ordered Ta0.5Nb0.5SSe (space group P3m1, no. 156), As dopant on a S site (next to 3 Nb), dopant: As, 12.5% by PBE+D3(BJ) → density of electronic states g(E) within roughly 0.4 eV on either side of the Fermi level 0.644 states/eV per atom